Computed values

With SevenNet-l3i5 (machine-learned potential), we obtain for Co2RhSc3Ge3 in Amm2, no. 38 a Hill-averaged shear modulus G_H of 42.05 GPa, a VRH-averaged elastic modulus E of 114.1 GPa, a Poisson's ratio (Hill) of 0.357, a longitudinal sound speed in the polycrystalline material of 5.317 km/s, a polycrystalline transverse sound velocity of 2.507 km/s and an elastic Debye temperature θ_D of 334.6 K.
With EAM (force field), we obtain for Fe2Pd9Cu in P4/mmm a Hill-averaged shear modulus G_H of 55.73 GPa, a VRH-averaged elastic modulus E of 152.3 GPa, an elastic constant C11 of 233.3 GPa, an elastic constant C12 of 169.5 GPa, an elastic constant C13 of 169.2 GPa and an elastic constant C33 of 232.5 GPa.
Calculations on TaAgCu4 in F-43m (on the lattice of TaRhCu4) with SevenNet-l3i5 (machine-learned potential) yield a Hill-averaged shear modulus G_H of 59.83 GPa, a VRH-averaged elastic modulus E of 165.5 GPa, an elastic constant C11 of 294.8 GPa, an elastic constant C12 of 206.3 GPa, an elastic constant C44 of 73.19 GPa and a Poisson's ratio (Hill) of 0.383.
With SevenNet-l3i5 (machine-learned potential), we obtain for NiCo2O3 in P-3m1, no. 164 (remark: not the ground state; doubtful: it relaxed to a cell whose proportions differ from the given one's by over 8%) a Hill-averaged shear modulus G_H of 56.80 GPa, a VRH-averaged elastic modulus E of 149.8 GPa, an elastic constant C11 of 223.5 GPa, an elastic constant C12 of 102.3 GPa, an elastic constant C13 of 93.04 GPa and an elastic constant C33 of 216.2 GPa.
Calculations on Fe2CdO4 in Imma, no. 74 with PET-OMat-S (machine-learned potential) yield a Hill-averaged shear modulus G_H of 57.11 GPa, a VRH-averaged elastic modulus E of 152.0 GPa, a Poisson's ratio (Hill) of 0.331, a longitudinal sound speed in the polycrystalline material of 6.370 km/s, a polycrystalline transverse sound velocity of 3.205 km/s and an elastic Debye temperature θ_D of 463.6 K.
Calculations on NiCo2Fe9 in P4/mmm, no. 123 with EAM (force field) yield a Hill-averaged shear modulus G_H of 71.28 GPa, a VRH-averaged elastic modulus E of 188.1 GPa, an elastic constant C11 of 306.4 GPa, an elastic constant C12 of 65.76 GPa, an elastic constant C13 of 150.8 GPa and an elastic constant C33 of 212.1 GPa.
With AM05+U, we obtain for LiCaBN2 in I-4m2 a Hill-averaged shear modulus G_H of 13.00 GPa, a VRH-averaged elastic modulus E of 36.46 GPa, an elastic constant C11 of 75.36 GPa, an elastic constant C12 of 61.67 GPa and an elastic constant C13 of 47.64 GPa.
With SevenNet-0 (machine-learned potential), we obtain for Cu2Cr3SbS8 in R-3m a Hill-averaged shear modulus G_H of 30.91 GPa, a VRH-averaged elastic modulus E of 81.32 GPa, an elastic constant C11 of 112.7 GPa, an elastic constant C12 of 48.33 GPa, an elastic constant C13 of 52.06 GPa and an elastic constant C33 of 132.8 GPa.
With SevenNet-l3i5 (machine-learned potential), we obtain for NiCu3Co4 in Immm, no. 71 a Hill-averaged shear modulus G_H of 73.09 GPa, a VRH-averaged elastic modulus E of 197.6 GPa, a Poisson's ratio (Hill) of 0.352, a longitudinal sound speed in the polycrystalline material of 5.981 km/s, a polycrystalline transverse sound velocity of 2.858 km/s and an elastic Debye temperature θ_D of 427.0 K.
With CHGNet 0.3.0 (machine-learned potential), we obtain for Ni3CoMgO8 in R-3m, no. 166 a Hill-averaged shear modulus G_H of 38.33 GPa, a VRH-averaged elastic modulus E of 98.33 GPa, an elastic constant C11 of 183.3 GPa, an elastic constant C12 of 68.04 GPa, an elastic constant C13 of 37.38 GPa and an elastic constant C33 of 85.87 GPa.
With PET-OMAD-S (machine-learned potential), we obtain for Pd2Si3 in P6_3/mmc, no. 194 (lattice parameters set to Pd2Ge3 values) a Hill-averaged shear modulus G_H of 28.50 GPa, a VRH-averaged elastic modulus E of 77.27 GPa, an elastic constant C11 of 128.0 GPa, an elastic constant C12 of 72.38 GPa, an elastic constant C13 of 61.51 GPa and an elastic constant C33 of 157.9 GPa.
Calculations on Cd4HgS4Te in Imm2 with DFT-PBEsol yield a Hill-averaged shear modulus G_H of 16.00 GPa, a VRH-averaged elastic modulus E of 43.85 GPa, a Poisson's ratio (Hill) of 0.370, a longitudinal sound speed in the polycrystalline material of 3.711 km/s and a polycrystalline transverse sound velocity of 1.684 km/s.
With PET-MAD-S 1.6 (machine-learned potential), we obtain for Pd2Ge in P4/nmm, no. 129 a Hill-averaged shear modulus G_H of 31.74 GPa, a VRH-averaged elastic modulus E of 89.10 GPa, an energy relative to the P-62m phase of 46.21 meV atom⁻¹, a Poisson's ratio (Hill) of 0.404, a longitudinal sound speed in the polycrystalline material of 4.382 km/s and a polycrystalline transverse sound velocity of 1.762 km/s.
With PET-OMat-S (machine-learned potential), we obtain for ordered Y2LiIn0.5Ga0.5 in R-3m, no. 166 a Hill-averaged shear modulus G_H of 27.60 GPa, a VRH-averaged elastic modulus E of 69.38 GPa, an elastic constant C11 of 90.22 GPa, an elastic constant C12 of 30.63 GPa, an elastic constant C13 of 21.51 GPa and an elastic constant C33 of 100.7 GPa.
With EAM (force field), we obtain for AuCu2Ag5 in P1, no. 1 a Hill-averaged shear modulus G_H of 34.92 GPa, a VRH-averaged elastic modulus E of 95.22 GPa, a highest phonon frequency at q = 0 for the cell used in the calculation of 194.3 cm^-1, an energy relative to the ordered Pmm2 structure of 2.020 meV atom⁻¹, a Poisson's ratio (Hill) of 0.363 and a longitudinal sound speed in the polycrystalline material of 3.805 km/s.
Calculations on Al7Ir5 in P3m1, no. 156 with SevenNet-0 (machine-learned potential) yield a Hill-averaged shear modulus G_H of 53.13 GPa, a VRH-averaged elastic modulus E of 147.9 GPa, an elastic constant C11 of 272.1 GPa, an elastic constant C12 of 192.8 GPa, an elastic constant C13 of 183.0 GPa and an elastic constant C33 of 423.8 GPa.
With DFT (LDA), we obtain for CrC in Fm-3m (remark: doubtful) a Hill-averaged shear modulus G_H of 180.8 GPa, a VRH-averaged elastic modulus E of 468.9 GPa, an elastic constant C11 of 749.0 GPa, an elastic constant C12 of 202.8 GPa, an elastic constant C44 of 136.3 GPa and a Poisson's ratio (Hill) of 0.297.
With PET-OMAD-S+D3(BJ) (machine-learned potential), we obtain for ordered Sc0.5In0.25Al0.25N in Cm, no. 8 a Hill-averaged shear modulus G_H of 135.7 GPa, a VRH-averaged elastic modulus E of 333.1 GPa, a Poisson's ratio (Hill) of 0.228, a longitudinal sound speed in the polycrystalline material of 8.247 km/s, a polycrystalline transverse sound velocity of 4.898 km/s and an elastic Debye temperature θ_D of 736.0 K.
With MACE-MPA-0 (machine-learned potential), we obtain for LiFeBr2I2 in C2 (remark: doubtful: it relaxed to a cell whose proportions differ from the given one's by over 8%) a Hill-averaged shear modulus G_H of 3.79 GPa, a VRH-averaged elastic modulus E of 9.54 GPa, a highest phonon frequency at q = 0 for the cell used in the calculation of 328.3 cm^-1, a Poisson's ratio (Hill) of 0.260, a longitudinal sound speed in the polycrystalline material of 1.834 km/s and a polycrystalline transverse sound velocity of 1.044 km/s.
With MACE-MPA-0 (machine-learned potential), we obtain for CoCuMo in P2_1/m, no. 11 a Hill-averaged shear modulus G_H of 61.51 GPa, a VRH-averaged elastic modulus E of 167.5 GPa, a Poisson's ratio (Hill) of 0.362, a longitudinal sound speed in the polycrystalline material of 5.417 km/s, a polycrystalline transverse sound velocity of 2.522 km/s and an elastic Debye temperature θ_D of 364.3 K.
With DFT-PBEsol, we obtain for ordered Si0.125Ge0.875 in P-4m2, no. 115 a Hill-averaged shear modulus G_H of 50.43 GPa, a VRH-averaged elastic modulus E of 122.7 GPa, an elastic constant C11 of 146.5 GPa, an elastic constant C12 of 22.73 GPa and an elastic constant C13 of 47.22 GPa.
With MACE-MPA-0 (machine-learned potential), we obtain for Na3BrI2 in P1, no. 1 (ordered P1 structure with 50% unlike-atom pairs) a Hill-averaged shear modulus G_H of 1.22 GPa, a VRH-averaged elastic modulus E of 3.53 GPa, a highest phonon frequency at q = 0 for the cell used in the calculation of 171.5 cm^-1, an energy relative to the ordered Imm2 structure of 1.670 meV atom⁻¹, a Poisson's ratio (Hill) of 0.453 and a longitudinal sound speed in the polycrystalline material of 2.320 km/s.
Calculations on TaBaP2 in R-3m, no. 166 with PET-MAD-S 1.6 (machine-learned potential) yield a Hill-averaged shear modulus G_H of 58.13 GPa, a VRH-averaged elastic modulus E of 143.8 GPa, an elastic constant C11 of 161.3 GPa, an elastic constant C12 of 45.06 GPa, an elastic constant C13 of 59.73 GPa and an elastic constant C33 of 171.0 GPa.
Calculations on Cr4SiN3 in P6_3/mmc, no. 194 with PET-OMat-S (machine-learned potential) (remark: not the ground state) yield a Hill-averaged shear modulus G_H of 74.56 GPa, a VRH-averaged elastic modulus E of 201.2 GPa, an elastic constant C11 of 285.0 GPa, an elastic constant C12 of 156.9 GPa, an elastic constant C13 of 198.4 GPa and an elastic constant C33 of 364.8 GPa.